Within r2SCAN+rVV10, a cluster of 5 Cu atoms on a MoS2 monolayer (most stable isomer lying flat on the surface) is found to have a shortest Cu-Cu distance in the cluster of 2.34 Å, a d_min(S_surf) of 2.20 Å, a Q_Bader of the cluster of 0.71 e, a sum of the Hirshfeld spin moments of the cluster atoms of 0.5 Bohr magnetons and an energy to detach the cluster from the support with its shape held frozen (positive if bound) of 3.37 eV.

a 2-atom Cu cluster on monolayer 1T-PtSe2 (lowest heaped or upright form) was studied in r2SCAN+rVV10, where its shortest Cu-Cu distance in the cluster equals 2.22 Å, its d_min(Se_surf) equals 2.49 Å, its Q_Bader of the cluster equals 0.20 e, its sum of the Hirshfeld spin moments of the cluster atoms equals 0.0 Bohr magnetons and its energy to detach the cluster from the support with its shape held frozen (positive if bound) equals 1.70 eV.

a 2-atom Cu cluster on a θ-TaN(0001) slab whose next N plane is replaced entirely by NH (most stable three-dimensional or standing geometry) was studied in DFT-PBEsol (remark: an idealized termination), where its shortest Cu-Cu distance in the cluster equals 2.24 Å, its d_min(N_surf) equals 2.06 Å, its Q_Bader of the cluster equals 0.11 e, its sum of the Hirshfeld spin moments of the cluster atoms equals 0.0 Bohr magnetons and its energy to detach the cluster from the support with its shape held frozen (positive if bound) equals 1.53 eV.

Within DFT-PBEsol, a 2-atom Cu cluster on Ti(0001) (lowest flat-lying form) (remark: the program warned about an electronic state; the slab's magnetism may be an artefact) is found to have a shortest Cu-Cu distance in the cluster of 2.53 Å, a d_min(Ti_surf) of 2.40 Å, a sum of the Hirshfeld spin moments of the cluster atoms of 0.0 Bohr magnetons and an energy to detach the cluster from the support with its shape held frozen (positive if bound) of 5.90 eV.

a 5-atom Cu cluster on bare bixbyite In2O3(111) (most stable three-dimensional or standing geometry) was studied in r2SCAN+rVV10, where its shortest Cu-Cu distance in the cluster equals 2.32 Å, its d_min(O_surf) equals 1.87 Å, its Q_Bader of the cluster equals 0.99 e, its sum of the Hirshfeld spin moments of the cluster atoms equals 0.0 Bohr magnetons and its energy to detach the cluster from the support with its shape held frozen (positive if bound) equals 6.25 eV.

Within r2SCAN+rVV10, a 3-atom copper cluster on the α-cristobalite SiO2(101) surface functionalized with 4.9 NH2 groups per nm² (most stable isomer lying flat on the surface) (remark: may include a change of the surface itself; the surface is metastable, as it has a lower form; the flat form isn't level) is found to have a shortest Cu-Cu distance in the cluster of 2.28 Å, a d_min(N_surf) of 2.01 Å, a Q_Bader of the cluster of -0.11 e, a sum of the Hirshfeld spin moments of the cluster atoms of 0.9 Bohr magnetons and an energy to detach the cluster from the support with its shape held frozen (positive if bound) of 2.40 eV.

Within r2SCAN+rVV10, a 4-atom Cu cluster on Ru(0001), with a full layer of H in fcc hollows (most stable three-dimensional or standing geometry) is found to have a shortest Cu-Cu distance in the cluster of 2.36 Å, a d_min(H_surf) of 1.86 Å, a Q_Bader of the cluster of 0.69 e, a sum of the Hirshfeld spin moments of the cluster atoms of 0.0 Bohr magnetons and an energy to detach the cluster from the support with its shape held frozen (positive if bound) of 6.93 eV.

Within r2SCAN+rVV10, Cu_2 on clean monoclinic HfO2(-111) (most stable isomer lying flat on the surface) is found to have a shortest Cu-Cu distance in the cluster of 2.27 Å, a d_min(O_surf) of 1.97 Å, a Q_Bader of the cluster of 0.10 e, a sum of the Hirshfeld spin moments of the cluster atoms of 0.0 Bohr magnetons and an energy to detach the cluster from the support with its shape held frozen (positive if bound) of 2.76 eV.